Calculated properties

With ωB97M-V/SMD//B3LYP-D4, we obtain for aqueous W-O scission with Cl⁻ as the etching species (WO₂(OH)-OWO₂OH cluster for WO₃) (3 extra explicit H2O, [etchant] = 1 M, incoming ligand coordinates to the metal first) (remark: this method missed its lab check; includes the metal's uptake of water; the metal may hold too few waters; forms with a further bridge, which can be much lower, were left out) an electronic energy of the product complex relative to the isolated reactants of -68.6 kJ/mol. Calculations on an O atom (bonded to 2 Ga and 1 Zn; 1.57 Å from the defect) at interstitial H (charge -1; as a hydroxyl; nearest metals Ga at 2.3 Å, Ga at 2.6 Å, In at 2.9 Å, Ga at 2.9 Å and Zn at 3.0 Å) in amorphous InGaZnO4 (cooled at 270 K/ps) with DFT-r2SCAN (remark: not checked against measurements; a learned potential made the glass; metals trap two of the electrons, and in HSE06 such forms are almost never as stable as charge +1; includes a lasting rearrangement of the glass; without the cell's charged background, about 0.2 eV higher per unit of positive charge; with the core hole its sign may differ) yield an initial-state ΔBE(O 1s) vs. the O mean in the defect-free film of -0.10 eV and a ΔEB(O 1s, initial state) with respect to the same site in the defect-free cell of -0.66 eV. Calculations on the reaction HfCp(OMe)3 → Hf(C5H5)(OMe)2* + OMe* (HfCp(OMe)3 = (cyclopentadienyl)trimethoxohafnium) on clean W(110) surface (A = 1.13 nm², P = 10 Pa) with transition-state theory on optB88-vdW//r2SCAN+rVV10 (remark: r2SCAN+rVV10 missed its lab check on sticking probabilities; the product can fall back, so it assumes a further step that takes 1 s) yield a lg(r_net / s⁻¹) per site, competing pathways excluded, T = 150 °C of 0.7, a lg(r_net / s⁻¹) per site, competing pathways excluded, T = 250 °C of 0.6, a lg(r_net / s⁻¹) per site, competing pathways excluded, T = 350 °C of 0.5 and a lg(r_net / s⁻¹) per site, competing pathways excluded, T = 450 °C of 0.5. With ωB97M-V//ωB97X-D3(BJ), we obtain for the gas-phase dissociation TeH(OMe)⁺ → TeH⁺ + OCH3 (remark: not checked against measurements) a fragmentation energy at 0 K of 2.65 eV. Calculations on CF₃CHFCHF₂(g) dissociating to CHF₂CHF(g) and CF₃(g) (parent molecule: 1,1,1,2,3,3-hexafluoropropane) with PBE0-D3(BJ)//ωB97X-D3(BJ) (remark: not checked against measurements) yield a ΔE_diss(0 K) of 3.79 eV. Calculations on the etch step (*O)3Si(OH) + HF(g) + NH3(g) → (*O)2SiF(OH) + *OH + NH3(g) (HF breaking the Si-O back bond, with NH3 as the proton's relay) on amorphous SiO2 with 4.1 OH per nm² (at a site where one Si atom starts bonded to O at 1.60, O at 1.63, O at 1.64, O at 1.64 Å, 1.45 nm² cell) with ωB97M-V//r2SCAN+rVV10 (remark: r2SCAN+rVV10 missed its lab check on barriers; a better way to the gas may need less; a higher saddle may lie on the way; one patch of a glass that a learned potential made; one site of one small amorphous model; the saddle covers only a later part of the step; the surface is metastable, as it has a lower form) yield an overall activation energy with desorption included, taken as the largest climb from any state to a later one of 0.77 eV. With CCSD(T)//ωB97X-D3(BJ), we obtain for dissociative electron attachment to gas-phase IrOBr₂ yielding IrOBr⁻ + Br (remark: not checked against measurements; some of this molecule's thresholds have a large triples correction; includes a large, rough spin-orbit shift; a ground state's spin is unsure; spin-contaminated) a thermochemical threshold at 0 K of -0.21 eV. With RPBE//r2SCAN+rVV10, we obtain for the etch step HCl(g) → Cl (on 1 W) + H (on 1 O) (HCl splitting its H-Cl bond, starting over W and O) on clean (001)-oriented slab of monoclinic WO₃ (surface unit cell of 1.08 nm²) (remark: not checked against measurements) an energy of adsorption before the reaction step (negative if bound) of 0.07 eV and a ΔE_rxn (separated reactants → product) of 0.27 eV. With r2SCAN with spin–orbit coupling + Boltzmann transport with a constant relaxation time, we obtain for Ca3AuN (Pm-3m) (r2SCAN structure) (remark: the same calculation in r2SCAN missed its lab check on Hall coefficients for a constant mean free path; the mean Hall coefficient's sign depends on the scattering that is assumed) an ordinary RH at 295 K (low-field limit, negative if electron-like) of 3.40 ×10⁻¹⁰ m³/C. Calculations on a surface Si atom (bonded to 4 Ni and Si, and to O of the adsorbate; 0.2 Å above the adsorbate-free surface's top heavy atom) beside intact adsorbed N2O on pristine (010) facet of Pnma NiSi (smallest lattice constant b) (adsorption density 0.89 nm⁻²) with RPBE ΔSCF on r2SCAN+rVV10 geometries (remark: its lab check passed, but had no case like this; the thin slab distorts; the surface is metastable, as it has a lower form; at best metastable, as a reacted form is lower; a bond of the surface opens) yield a Si 2p3/2 core-level binding energy (CLBE, Fermi-level reference, aligned to one measured peak) of 99.84 eV and a Si 2p3/2 CLS relative to the substrate component of 0.16 eV. Calculations on the fcc Cu(001) / Al-terminated θ-CuAl2(001) junction (listed from the bottom up, matched at 29:5 surface cells, strained by up to 0.7%, each crystal's close-packed rows turned from the last one's by 3°) with r2SCAN + Landauer transport (remark: this method missed its lab check on sharp joins of pure metals; an idealized interface) yield an area-normalized resistance of 0.969 fΩ m², a mean electron reflectivity seen from the lower Cu of 52.1 %, a mean electron reflection probability for incidence from the upper CuAl₂ of 50.9 % and a Landauer G/A of 0.5321 ×10¹⁵ S/m². Calculations on As substitutional at the Se site of freestanding single-layer 1T-ZrSe₂ with r2SCAN+rVV10 (remark: depends on the cell's size; such values missed their lab check) yield an E(2+/+) - E_VBM of -0.31 eV, an E_CBM - E(2+/+) of 1.15 eV and a CTL (+2/+1) w.r.t. vacuum of -6.30 eV. Calculations on an isolated pair of neutral V and Hg atoms (lowest electronic state found, spin-unrestricted) with scalar-relativistic PBE0 (remark: unlike r2SCAN's) yield a N↑ − N↓ at 0.6 Å separation of 1. Calculations on the gas-phase dissociative ionization e⁻ + PCl3 → PCl2 + Cl⁺ + 2 e⁻ with CCSD(T)//ωB97X-D3(BJ) (remark: not checked against measurements) yield a thermochemical threshold at 0 K of 16.12 eV. Calculations on the reaction cyclo[CH2CHCHCHCHCH]* → C6H6* + H* on Si-terminated C49-TiSi2(021) (axes a < c < b) with rev-vdW-DF2 (remark: not checked against measurements; the surface itself rearranges) yield a reaction energy for separately adsorbed reactants and products of -0.10 eV. Calculations on the reaction Ru(acac)2* → Ru(acac)* + acac* on Ru(0001) (acac: acetylacetonate) with harmonic transition-state theory on optB88-vdW//rev-vdW-DF2 (remark: the same calculation in rev-vdW-DF2 missed its lab check on barriers) yield a log10 of the forward rate constant in s⁻¹ at 200 °C of 5.3, a log10 of the forward rate constant in s⁻¹ at 300 °C of 6.8, a log10 of the forward rate constant in s⁻¹ at 400 °C of 7.8 and a log10(k_rev/s⁻¹) at 300 °C, per site at unit coverages of 5.4.